alpha-Al2O3 in R-3c, interstitial H, charge -1, atom: Al with 1 H at 1.65 Å and 6 O at 1.87 to 2.16 Å, 1.6 Å from the defect
functional: r2SCAN ΔSCF
remark: such values missed their lab check, which had only other elements
Al 2p binding energy shift with respect to the pristine bulk: -0.56 eV
initial-state contribution to the Al 2p core-level shift relative to the perfect crystal: -0.36 eV
final-state contribution to the Al 2p core-level shift relative to the perfect crystal: -0.20 eV